Computed values

crystal, space group, case, theory, remark, result
orthorhombic IrCo₄Al₅(100), Cmmm, 8.1 Å thin film, HSE06, -, calculated VBM–CBM gap 0.00 eV
Mg2CdZnTe4, R3m, -, PBEsol, -, K0 40 GPa
tetragonal Y₂Zn₄GaAl₃, P4̄m2, "neutral native Y interstitial, 30-atom supercell", HSE06, -, DOS near EF (about ±0.4 eV) 0.258 states/eV per atom
tetragonal ordered Hf₀.₅Ti₀.₅Rh₃, P4/mmm, "neutral antisite Rh on the Ti sublattice, 32-atom cell, chemical potentials of the pure elements", PBEsol, -, formation energy E_f 2.72 eV
CrRh₂, -, "(010)-oriented film, t_film ≈ 14 Å, surface ∥ parent {10-10}_hex, Ir replacing the outermost Rh", HSEsol, -, electron work function 5.71 eV
LaYNi2Ge4, C2, "Sb substituting for Ge (site 1 of 4), 1 in 16", HSE06, -, DOS near EF (about ±0.4 eV) 0.320 states/eV per atom
orthorhombic Mg₄Zn₄S₃O₂SeTe₂, Pmm2, -, LAK, doubtful: it includes the strain energy of another functional's geometry, mixing enthalpy with respect to Pmm2 Zn₈S₃O₂SeTe₂ and Pmm2 Mg₈S₃O₂SeTe₂ 9.200 meV per atom
orthorhombic CoRuNi₂Si₂, Pmn2₁, -, optB86b-vdW, doubtful: it includes the strain energy of another functional's geometry, mixing enthalpy with respect to Pnma CoNiSi and Pnma RuNiSi 22.79 meV per atom
cubic MgZrPdZn, F4̄3m, -, r2SCAN+SOC, -, DOS near EF (about ±0.4 eV) 0.467 states/eV per atom
rhombohedral ScCr₂AlO₆, R3, "neutral native Sc interstitial, 40-atom cell, chemical potentials of the pure elements", r2SCAN, -, formation energy E_f 2.68 eV
hexagonal Ti₆AuAs₂(101̄0), P6̄2m, 6.1 Å thin film, PBEsol, -, electron work function 4.04 eV
LiLa2FeO6, R-3, "F substituting for O, 1 in 24", HSE06, not the ground state, calculated energy separation between the highest filled and lowest empty states 1.818 eV; net spin magnetisation per cell 11 μB; maximum spin magnetic moment on a single atom 2.746 μB
trigonal GeSi₂, P3̄m1, "Sb on the Ge site (next to 4 Ge), substitution level 1/16", LAK, doubtful: it includes the strain energy of another functional's geometry, substitutional energy 1.20 eV
TeAsCl, P63mc, "sheet, 3 layers", r2SCAN+D3(BJ), doubtful, electron work function 7.28 eV
FeAl6, Cmcm, "Ni substituting for Al (site 3 of 3), 1 in 24", HSE06, -, DOS near EF (about ±0.4 eV) 0.224 states/eV per atom
tetragonal PdAuSn(110), I4mm, 7.5 Å thin film, HSE12s, doubtful: it includes the strain energy of another functional's geometry, surface energy 0.57 J/m²